First-principles data

formula  space group  experimental value  functional  calculated electronic band gap [eV]
Zn2RbP3  Imm2, No. 44  -  hybrid DFT (HSE06)  0.00
1T-zirconium(IV) sulfide  -  band gap 1.68 eV (C6, indirect)  hybrid DFT (HSE06)  1.67
Bi2MgSr2  Cmc21, No. 36  -  hybrid DFT (HSE06)  1.01
Lu6Ba2S11  C2/m, No. 12  -  r²SCAN+rVV10  1.57